electron-impact fragmentation of CClBrI gas into the cation CClBr⁺ and the atomic anion I⁻ / PBE0-D3(BJ)//ωB97X-D3(BJ) (remark: not checked against measurements) / thermochemical threshold Eth(0 K): 7.73 eV
AlN(10-10), with one OH on each top Al and one H on each top N, after replacing 6.5 OH per nm² by F, removal of one surface atom as AlF3(g), surface unit cell of 0.93 nm² / r2SCAN+rVV10 (remark: not checked against measurements; an upper bound; the starting surface has a lower form) / removal energy at the easiest site found, with any ligands taken from the surface: 7.87 eV
non-crystalline InGaZnO4, O atom (bonded to 1 In, 2 Ga and 1 Zn; 3.75 Å from the defect) at interstitial H (charge -1; as a hydroxyl; nearest metals Ga at 2.5 Å, Ga at 2.7 Å, In at 2.8 Å, Ga at 3.2 Å and Zn at 3.2 Å) / r2SCAN meta-GGA (remark: such values missed their lab check; a learned potential made the glass; it may ionize in a larger cell; metals trap two of the electrons, and in HSE06 such forms are almost never as stable as charge +1; includes a lasting rearrangement of the glass) / ¹⁷O C_Q: 3.26 MHz / asymmetry parameter of the nuclear quadrupole interaction: 0.39
Si(100)-(2×1), with one H on each dimer atom, carrying the product of Si-H* + RuCpEt(CO)2 → Si-RuEt(CO)2* + CpH, reaction RuEt(CO)2* + H2 → RuH(CO)2* + C2H6 (with further changes of bonds), surface cell area 1.18 nm², p = 10 Pa / transition-state theory on optB88-vdW//r2SCAN+rVV10 (remark: not checked against measurements; a lower path may exist; includes a rearrangement of the surface) / Arrhenius activation energy at 250 °C, relative to the adsorbed state: 0.82 eV / lg(k/s⁻¹) for the reaction starting from the adsorbed state, 250 °C: 5.0
free pair of neutral germanium and ruthenium atoms, lowest state found, E_int/Vnn, with Vnn the nuclear repulsion energy / scalar-relativistic r2SCAN (remark: not checked against measurements) / φ(r = 1.3 Å): 0.00232 / φ(r = 1.4 Å): 0.00147 / φ(r = 1.5 Å): 0.000878 / φ(r = 1.6 Å): 0.000437 / φ(r = 1.8 Å): -8.14e-05 / φ(r = 2 Å): -0.000311
amorphous In-Ga-Zn oxide (In:Ga:Zn = 1:4:1), H atom (of a hydroxyl; nearest O at 0.970 and 2.44 Å; its O has Ga at 1.94 Å (which has 4 O), Zn at 2.04 Å (4 O)) at interstitial H (charge +1; as a hydroxyl; nearest metals Ga at 2.5 Å, Zn at 2.5 Å, In at 3.0 Å, Ga at 3.4 Å and In at 3.4 Å) / HSE06 on r2SCAN geometries (remark: such values missed their lab check, which had only other elements; a learned potential made the glass) / electric quadrupole coupling constant C_Q of the ²H nucleus: 0.290 MHz / asymmetry parameter of the nuclear quadrupole interaction: 0.03
LaF3(0001), reaction La(OCH3)2* + F* + Si(CH3)3(OCH3)(g) → La(OCH3)3* + SiF(CH3)3(g) at a top La atom (originally bonded to 9 F), 1.33 nm² cell / RPBE//r2SCAN+rVV10 (remark: not checked against measurements) / reaction energy of the ligand uptake step: 0.42 eV
single O-for-Ti substitution 1.1 Å under the mixed Si–Ti termination of Ti5Si3(0001), O moves off-site on relaxation / rev-vdW-DF2 (remark: this method missed its lab check on pure metals; a whole plane shifted sideways, so it may depend on the slab's size; metastable, as the impurity lies over 1 eV lower away from the site) / E_sub (O from H2O(g) − H2(g), Ti to Ti(s)): 1.33 eV / impurity segregation energy, E(this site) − E(same site type 3.8 Å deep): -1.14 eV
4H-silicon carbide, F_i–B_C pair, 4H polytype, charge +1, spin 1/2, on the quasi-cubic site of C, about Cs symmetry, nucleus: Si with 3 C at 1.87 to 1.90 Å and 1 B at 1.92 Å, 1.92 Å from the atom with the most spin, mean of 2 alike / DD-PBE0 on HSE06 geometries / local spin population from Voronoi analysis: 0.018 electrons
α-cristobalite SiO2(101) surface with 4.9 single silanol groups per nm², band of the torsion of OH bonded to Si (one mode per cell) at the reacting site after the step O-SiH3* + H2O → O-SiH2(OH)* + H2 (earlier: SiH3(NiPr2) binds at O-H and loses NiPr2 as HNiPr2), 1.6 nm² supercell / DFT (PBEsol) (remark: not checked against measurements; the product may have lower forms; less sure, as it couples to atoms that were held; rough, from few k-points) / in-plane IR intensity per cell (x + y): 18 km/mol
ordinary near-interface As–As bond in Al2O3/In0.5Ga0.5As(001) (As-terminated substrate), 1.2 Å into the In0.5Ga0.5As from interface 2, the lower As-terminated (001) face of In0.5Ga0.5As against Al2O3, total charge 0, reaction: As-As + H2O → As-OH + H-As / r2SCAN+rVV10 (remark: one path at one site in one model; an end point may not be fully relaxed; a doubtful saddle; no saddle lies above both ends; more than one step, with one saddle converged; the path dips below its start; not checked against measurements) / forward energy barrier: 0.58 eV
a-Al2O3 with a surface OH coverage of 7.2 per nm², reaction O-[C4H12NSi]* + MoO2Br2 → O-MoOBr2(O[C4H12NSi])* at a full inhibitor layer of bis(dimethylamino)dimethylsilane (bound by SiMe2(NMe2)2 + H* → SiC4H12N* + C2H7N; 1.8 per nm²), less one molecule per cell,, 1.11 nm² surface unit cell / r2SCAN+rVV10 (remark: not checked against measurements; an unconfirmed saddle; one patch of a glass that a learned potential made; other bonds change too; the slab has a lower form) / ΔETS (vs. separated reactants): -0.07 eV / activation barrier relative to the adsorbed state: 1.49 eV
the gas-phase dissociation Pb(OH) → Pb + OH / CCSD(T)//ωB97X-D3(BJ) (remark: not checked against measurements; an atom's spin-orbit lowering may be too small) / ΔE_diss(0 K): 2.86 eV
gaseous HN(CH3)2, 10 Pa in 100 Pa of N2 / unimolecular rate theory on ωB97M-V//PBE0-D3(BJ) (remark: this method missed its lab check on main-group rates) / common logarithm of the upper bound to the total one-step unimolecular thermal decomposition rate in s⁻¹ at 100 °C: -28.7 / common logarithm of the upper bound to the total one-step unimolecular thermal decomposition rate in s⁻¹ at 200 °C: -18.7 / common logarithm of the upper bound to the total one-step unimolecular thermal decomposition rate in s⁻¹ at 300 °C: -12.4 / common logarithm of the upper bound to the total one-step unimolecular thermal decomposition rate in s⁻¹ at 400 °C: -8.0 / temperature at which the upper bound on the total single-step unimolecular decomposition rate constant reaches 0.01 s⁻¹: 630 °C
rutile MgF2 (P42/mnm), P on F's site / DD-RSH-CAM / zero-phonon transition energy for electron capture by the q = +3 defect: 7.47 eV / relaxation energy for electron capture in charge state +3: 2.08 eV / mean phonon energy Eph for capture of an electron by the +3 charge state: 60 meV / lower limit of the Huang-Rhys parameter for electron capture at q = +3: 34.5 / classical ΔEb for nonradiative electron capture at charge +3: 3.50 eV / luminescence band maximum for radiative capture of an electron by the defect with charge +3: 5.39 eV
bare Ru(0001), reaction [C7H5O]* + Ru(tmm)(CO)3 → [C7H5O]Ru(tmm)(CO)2* + CO (Ru(tmm)(CO)3 = tricarbonyl(trimethylenemethane)ruthenium) at a full inhibitor layer of benzaldehyde (bound by benzaldehyde → C7H5O* + ½ H2; 2.5 per nm²), 1.57 nm² cell / optB88-vdW//r2SCAN+rVV10 (remark: not checked against measurements) / reaction energy to the adsorbed products, relative to the separated reactants: 0.35 eV / ΔE_rxn (separated reactants → separated products): 0.60 eV
t-phase HfO2 (P42/nmc) with 6.25% La (cation-site basis) and 1.56% compensating O vacancies (O-site basis), epitaxial constraint: polar phase (001), biaxial strain -3%, orientation of lowest energy for this phase, 1 SQS, Hf30La2O63 / r2SCAN+rVV10 (remark: the tetragonal cell is distorted, and is tetragonal only on average) / volume per cation site: 32.54 Å^3 / mean of the two in-plane normal stresses (positive in tension): -13.1 GPa
Al at the coincidence interface of Mo(110) with Ti-terminated TiN(111), one solute atom per 0.98 nm², matched at 14:13 surface cells, rotated by 0.8°, TiN strained by 0.2% and -2.7% / RPBE (remark: the same calculation in r2SCAN missed its lab check; an idealized interface, with no sites tried inside the TiN) / Rice-Wang strengthening energy per solute atom (positive = strengthening, negative = embrittling), solute remaining on the TiN surface: 0.67 eV
adsorbed NH on an unsupported MoS2 monolayer, intact molecule, surface coverage 0.72 nm^-2 / r2SCAN+rVV10 / shortest bond length between an N atom of the adsorbate and an S atom of the surface: 1.55 Å / maximum change in N–H bond length upon adsorption: -0.018 Å
perovskite SrTiO3 with 2 Zr for Ti in 8 formula units, one quasi-random cell, stress-free, space group Cc / r2SCAN+rVV10 (remark: not checked against measurements) / theoretical VBM–CBM gap: 2.66 eV
an O vacancy in amorphous In-Zn oxide (In:Zn = 1:2), 156-atom sample no. 2, Fermi level at the conduction band minimum, against ½O2 / r2SCAN meta-GGA (remark: a learned potential made the glass; not checked against measurements; corrected for the glass's own relaxation) / E_f + Em (lowest formation energy, long-range migration barrier), q = +2: 2.58 eV
gaseous SnHBr, name: bromohydridotin / CCSD(T)//ωB97X-D3(BJ) (remark: not checked against measurements) / ionisation energy (vertical): 9.19 eV / ionization energy (adiabatic): 8.99 eV / VEA: 1.33 eV / electron affinity E(optimized neutral) − E(optimized anion): 1.49 eV / VDE (anion): 1.56 eV
Ag2BiO3 (Pnna), r2SCAN structure, axes a < b < c / PBEsol + Boltzmann transport with a constant mean free path (remark: the same calculation in r2SCAN missed its lab check; its Fermi surface is small, so slight doping could change this greatly; so anisotropic that a polycrystal's value can lie far from the mean) / weak-field ordinary Hall coefficient at 295 K with the magnetic field along the a axis: -327 ×10⁻¹⁰ m³/C / initial slope dρ_H/dB of the ordinary Hall resistivity for B ∥ b at 295 K (negative if electron-like): -192 ×10⁻¹⁰ m³/C / RH (ordinary, B → 0, B ∥ c, T = 295 K, negative if electron-like): 192 ×10⁻¹⁰ m³/C / 295 K ordinary Hall coeff. (low field, avg. over directions, − for electrons, + for holes): -109 ×10⁻¹⁰ m³/C
dissociation of CHClBrI into CHClI and Br in the gas phase / PBE0-D3(BJ)//ωB97X-D3(BJ) (remark: not checked against measurements) / ΔE_diss(0 K): 2.43 eV